Q: What does r²SCAN+rVV10 give for kesterite Ag₂ZnSnTe₄?
A: The κ_L along a at 300 K (BTE, r2SCAN) is 1.48 W m-1 K-1, the κ_lat,b (300 K, BTE, r2SCAN) is 1.48 W m-1 K-1, the lattice thermal conductivity along [001] at 300 K obtained by solving the BTE with r2SCAN force constants is 1.41 W m-1 K-1, the phonon MFP at 50% of cumulative κ_L at 300 K from the Boltzmann transport equation with r2SCAN is 63.4 nm, the r2SCAN-BTE orientationally averaged lattice thermal conductivity at 300 K in the isotopically pure limit is 1.46 W m-1 K-1 and the relative weight of four-phonon processes in the scattering of heat-conducting phonons at 300 K from r2SCAN with van der Waals interactions is 29.6 %.

Q: What does r²SCAN give for Nb₆Co₁₆Si₇ G phase?
A: The incompressibility is 229 GPa.

Q: What does r²SCAN give for KNa₂BN₂ (I4/mmm)?
A: The incompressibility is 48 GPa.

Q: What does r²SCAN+rVV10 give for Mg2HfN2 (P-3m1)?
A: The shear modulus G is 71 GPa and the Young's modulus is 180 GPa.

Task: estimate the r²SCAN result for La₂Pd₄GaGe₃ (P4mm).
Answer: formation energy per atom -0.88 eV per atom

Q: What does r²SCAN+U, with HSE06's ε∞ give for CuMnVO₄ (Cmcm)?
A: The static ε_r is 13.4.

Task: estimate the HSE result for Sn₃GeO₈ (Immm).
Answer: calculated minimum direct band gap 2.95 eV

Task: estimate the GGA-PBEsol result for CdBeTe₂ (I4̄2d) (temperature: 300).
Answer: largest principal value of the PBEsol BTE lattice thermal conductivity tensor at 300 K 7.18 W m-1 K-1, average lattice thermal conductivity of the isotopically pure crystal at 300 K (BTE, PBEsol) 6.99 W m-1 K-1, four-phonon scattering fraction for heat-carrying phonons at 300 K (BTE, PBEsol) 14.8 %, MFP above which phonons contribute half of κ_L at 300 K from the Boltzmann transport equation with PBEsol 178.5 nm, a-axis lattice thermal conductivity at 300 K (BTE, PBEsol) 7.18 W m-1 K-1 and κ_L along b at 300 K (BTE, PBEsol) 7.18 W m-1 K-1

Q: What does r²SCAN give for the (110) surface of Ba4ZrNb9O18 (I4/mmm)?
A: The surface formation energy is 1.34 J/m^2.

Task: estimate the r²SCAN+rVV10 result for AgZnInSe₃ (Cm).
Answer: shear modulus G 17 GPa and Young's modulus 46 GPa

Task: estimate the HSE result for Hg₃SeS₂ (Imm2).
Answer: total magnetic moment per atom 0.00 μ_B/atom

Q: What does r²SCAN give for Nb₃Mo (Fm3̄m)?
A: The minimum over directions of the phonon-limited resistivity ρ at 300 K (r2SCAN, with SOC correction if any) is 11.73 μΩ·cm.

Task: estimate the r²SCAN result for NbMn₃Ni₁₂ (P4/mmm).
Answer: V/N 11.4 Å^3/atom

Task: estimate the r²SCAN result for a (221)-oriented surface of VCo (Pm3̄m).
Answer: surface formation energy 3.01 J/m^2

Q: What does r²SCAN give for EuY2O4 (Fd-3m)?
A: The formation energy per atom is -3.61 eV per atom.

Task: estimate the r²SCAN result for a (111)-oriented surface of Ca₄Rh₃ (C2/c).
Answer: surface formation energy 0.81 J/m^2